Crystal	Case	Method	Remark	TS energy relative to separated reactants [eV]	Activation barrier relative to the adsorbed state [eV]	Inhibitor-induced shift in transition-state energy (inhibited minus uninhibited surface, each at its best site) [eV]
clean W(110)	reaction HfCp(NMe2)3 → Hf(C5H5)(NMe2)2* + NMe2* (HfCp(NMe2)3 = (cyclopentadienyl)tris(dimethylamido)hafnium) at a full inhibitor layer of trimethylamine (bound by NMe3 → C3H8N* + ½ H2; 3.4 per nm²), less one molecule per cell,, surface cell area 1.48 nm²	rev-vdW-DF2//r2SCAN+rVV10	not checked against measurements; from a constrained structure, not a true saddle; the inhibitors move aside, over an unknown barrier	2.49	3.42	4.87